r2SCAN predicts that Co solute atom at the Σ3 (112) symmetric tilt grain boundary about [1-10] in fcc Rh (Rh substitutional site, 1.4 Å off the boundary plane, 1 solute/0.71 nm²) (remark: this method missed its lab check) has a ΔE$_{seg}$ (bulk Rh substitutional reference, negative = exothermic segregation) of -0.12 eV.
r²SCAN+rVV10 gives W at the coincidence interface between Rh(111) and bilayer graphene (interfacial area of 0.81 nm² per solute, 13:16 surface-cell matching, rotated 13.9°, strains of -1.6% and -1.6% applied to the graphene) (remark: not checked against measurements; an idealized interface, with no sites tried inside the graphene) a ΔE$_{seg}$ for the most stable segregation site, bulk Rh substitutional reference (negative = attractive) of -0.42 eV.
r2SCAN gives Ni at the coincidence interface of Rh(111) with Ti(0001) (one solute atom per 1.00 nm², matched at 16:13 surface cells, rotated by 13.9°, Ti strained by 1.6% and 1.6%) (remark: not checked against measurements; an idealized interface, with no sites tried inside the Ti; a lower structure may exist) a ΔE$_{seg}$ for the most stable segregation site, bulk Rh substitutional reference (negative = attractive) of -0.15 eV.